Calculated properties

InGaZnO4 in a low-density amorphous state at 5.24 g/cm³, O atom (bonded to 2 Ga and 1 Zn; 3.64 Å from the defect) at interstitial H (charge +1; as a hydroxyl; nearest metals Ga at 2.3 Å, Zn at 2.6 Å, Zn at 2.8 Å, Ga at 3.3 Å and In at 3.5 Å) by HSE06 on r²SCAN geometries (remark: such values missed their lab check; a learned potential made the glass) => ¹⁷O quadrupolar coupling constant C_Q 5.30 MHz